First-principles data

Ti$_{2}$Ni(213) surface (I4/mmm), without spin polarization; r2SCAN; specific surface energy: 2.31 J m-2
GdZnAlGe$_{2}$(10-11) surface (P3m1); PBEsol; specific surface energy: 0.75 J m-2
Fe2Co5 (C2/m), (201) surface; r2SCAN; specific surface energy: 2.74 J m-2
Fe$_{3}$Ir(10-10) surface (P-6m2); r2SCAN; specific surface energy: 1.98 J m-2
MnCo6Al5 (Cmmm), (112) surface; r2SCAN; specific surface energy: 2.61 J m-2
InTi$_{4}$N$_{3}$(10-10) surface (P6$_{3}$/mmc); r2SCAN; specific surface energy: 1.84 J m-2
K$_{5}$Sc$_{3}$F$_{14}$(101) surface (P4/mnc); r2SCAN; specific surface energy: 0.51 J m-2
SrCu$_{6}$As$_{4}$(104) surface (I4/mmm); r2SCAN; specific surface energy: 0.57 J m-2
Ti$_{4}$Co$_{4}$Ge$_{7}$(301) surface (I4/mmm), without spin polarization; r2SCAN; specific surface energy: 1.73 J m-2
Mg$_{5}$P$_{8}$(010) surface (C2/m); r2SCAN; specific surface energy: 0.57 J m-2
Sr$_{2}$BeN$_{2}$(211) surface (I4/mmm); r2SCAN; specific surface energy: 0.82 J m-2
Pr2Ni3Ge5 (Ibam), (101) surface, no spin; r2SCAN; specific surface energy: 1.12 J m-2
Ho$_{3}$ScO$_{6}$(111) surface (Ia-3); r²SCAN+rVV10; specific surface energy: 1.28 J m-2
fluorite CdF2 (Fm-3m), (331) surface; r2SCAN; specific surface energy: 0.61 J m-2
Ba2IrN2 (I4/mmm), (211) surface; r2SCAN; specific surface energy: 0.58 J m-2
Cu2CdSiS4 (Pmn21), (120) surface; r²SCAN+rVV10; specific surface energy: 0.46 J m-2
ZrNb$_{2}$C$_{2}$(10-1) surface (C2/c); PBEsol; specific surface energy: 2.09 J m-2
NiGeO2 (P21), (10-1) surface; r²SCAN+U; specific surface energy: 0.58 J m-2
RuTaO$_{4}$(112) surface (I4$_{1}$md); r2SCAN; specific surface energy: 1.60 J m-2
MgCdTi$_{2}$O$_{6}$(0001) surface (R3); r2SCAN; specific surface energy: 1.01 J m-2
CsLiZn$_{3}$O$_{4}$(20-1) surface (Cm); r2SCAN (remark: may be polar); specific surface energy: 0.41 J m-2
KWSbO$_{6}$(013) surface (Ima2); r2SCAN (remark: perhaps lowered by a distortion); specific surface energy: 0.99 J m-2
Gd$_{3}$Pd$_{4}$Zn$_{4}$(001) surface (Immm); r2SCAN; specific surface energy: 1.17 J m-2
Ti$_{3}$GeN$_{2}$(10-12) surface (P6$_{3}$/mmc); r2SCAN; specific surface energy: 1.77 J m-2
MgAl$_{2}$Te$_{4}$(110) surface (I-4); r2SCAN; specific surface energy: 0.46 J m-2
gunningite (ZnSO$_{4}$·H$_{2}$O), (111) face; r²SCAN+rVV10; specific surface energy: 0.58 J m-2
Mn$_{2}$FeSn$_{3}$(010) surface (Cmmm); r2SCAN; specific surface energy: 1.10 J m-2
Sr(OH)Cl (strontium hydroxychloride) (P6$_{3}$mc), (10-13) face; r2SCAN; specific surface energy: 0.48 J m-2
MgNi$_{6}$As$_{4}$(11-21) surface (P-6m2), without spin polarization; r2SCAN; specific surface energy: 0.92 J m-2
CaCd$_{2}$As$_{2}$(10-12) surface (P-3m1); r²SCAN+rVV10; specific surface energy: 0.80 J m-2
Sc$_{6}$Ni$_{2}$Pd(111) surface (Immm), without spin polarization; r2SCAN; specific surface energy: 1.45 J m-2
Ca$_{2}$TeO$_{5}$(11-2) surface (C2/c); r2SCAN; specific surface energy: 0.86 J m-2